DFT results

Task: estimate the r2SCAN+rVV10 result for CdAg$_4$Ge$_2$S$_7$ in Cc, monoclinic.
Answer: crystallographic density D$_x$ 4.88 g/cm3, energy above the convex hull of competing phases 6 meV/atom and cohesive energy 3.48 eV atom⁻¹

Task: estimate the r²SCAN result for PdY$_3$Si$_3$ in C2/m, monoclinic.
Answer: crystallographic density D$_x$ 5.30 g/cm3, energy above the convex hull of competing phases 0 meV/atom, cohesive energy 5.32 eV atom⁻¹ and total DOS at the Fermi energy 0.45 per eV per atom

Task: estimate the r²SCAN result for Cu$_4$Pd$_3$Mn in P4/mmm, tetragonal.
Answer: crystallographic density D$_x$ 9.85 g/cm3, energy above the convex hull of competing phases 62 meV/atom, cohesive energy 4.06 eV atom⁻¹ and total DOS at the Fermi energy 0.36 per eV per atom

Q: What does r²SCAN give for Sr3Ru2O7 in Cmc21?
A: The crystallographic density D$_x$ is 6.08 g/cm3, the energy above the convex hull of competing phases is 0 meV/atom, the cohesive energy is 5.39 eV atom⁻¹ and the total DOS at the Fermi energy is 0.22 per eV per atom.

Q: What does r²SCAN give for Y7ZnZr8N16 in P-1?
A: The crystallographic density D$_x$ is 6.57 g/cm3, the energy above the convex hull of competing phases is 48 meV/atom, the cohesive energy is 6.61 eV atom⁻¹ and the total DOS at the Fermi energy is 0.23 per eV per atom.

Q: What does r2SCAN+U give for Sn$_2$TiO$_6$ in P4$_2$/mnm, tetragonal?
A: The crystallographic density D$_x$ is 6.09 g/cm3 and the energy above the convex hull of competing phases is 27 meV/atom.

Task: estimate the r²SCAN result for Fe$_{13}$Tc$_3$ in Amm2, orthorhombic.
Answer: crystallographic density D$_x$ 8.69 g/cm3, energy above the convex hull of competing phases 58 meV/atom, cohesive energy 4.91 eV atom⁻¹ and total DOS at the Fermi energy 0.63 per eV per atom

Experiment gives Ru7B3 (P63mc) a density of 10.789 g/cm³ (X-ray).
Task: estimate the r²SCAN result for Ru$_7$B$_3$ in P6$_3$mc, hexagonal.
Answer: crystallographic density D$_x$ 10.84 g/cm3, energy above the convex hull of competing phases 72 meV/atom, cohesive energy 6.41 eV atom⁻¹ and total DOS at the Fermi energy 0.81 per eV per atom

Task: estimate the r2SCAN+rVV10 result for IrPb$_{15}$Te$_{24}$ in P1, triclinic.
Answer: crystallographic density D$_x$ 7.92 g/cm3, energy above the convex hull of competing phases 114 meV/atom, cohesive energy 3.14 eV atom⁻¹ and total DOS at the Fermi energy 0.27 per eV per atom

Task: estimate the r²SCAN result for CuCo$_3$Y$_3$ in Cmcm, orthorhombic.
Answer: crystallographic density D$_x$ 6.42 g/cm3, energy above the convex hull of competing phases 44 meV/atom, cohesive energy 4.46 eV atom⁻¹ and total DOS at the Fermi energy 0.33 per eV per atom

When TaN (hexagonal, P-62m) is measured, the cohesive energy is 7.8 eV per atom (atomization enthalpy at 298 K, thermochemical cycle). When TaN (δ, fcc, Fm-3m) is measured, the density is 15.6 g/cm³.
Q: What does r2SCAN+rVV10 give for delta-tantalum(III) nitride (spin-paired calculation)?
A: The crystallographic density D$_x$ is 15.32 g/cm3, the cohesive energy is 7.56 eV atom⁻¹ and the total DOS at the Fermi energy is 0.361 per eV per atom.

Task: estimate the r2SCAN+U result for Ti$_{16}$Fe$_{12}$PbCa$_3$O$_{48}$ in R3, rhombohedral.
Answer: crystallographic density D$_x$ 5.00 g/cm3 and energy above the convex hull of competing phases 32 meV/atom